DFT results

An O atom (bonded to 2 In and 1 Ga; 2.93 Å from the defect) at an O vacancy (charge 0; the missing O was bonded to 1 In and 3 Ga; nearest metals Ga at 1.8 Å, Ga at 2.3 Å, Ga at 2.3 Å, In at 2.4 Å and Ga at 3.6 Å) in amorphous InGaZnO4 (a-InGaZnO4) was studied in LAK on r2SCAN geometries (remark: such values missed their lab check; a learned potential made the glass; it may ionize in a larger cell), where its quadrupole coupling C_Q of ¹⁷O equals 5.36 MHz.